{"formula": "wurtzite AlN", "sg": "No. 186", "case": "Ag_{Al} defect, charge -1, spin 1/2, about C3v symmetry, nucleus: Al with 4 N at 1.86 to 1.91 Å, 1.86 Å from the atom with the most spin, mean of 3 alike", "xc": "r2SCAN on HSE06 geometries", "remark": "the isotropic part lacks core polarization", "isotropic component of the aluminum-27 hyperfine interaction [MHz]": -14.7, "²⁷Al anisotropic hyperfine constant b (A∥ = a + 2b) [MHz]": 0.35}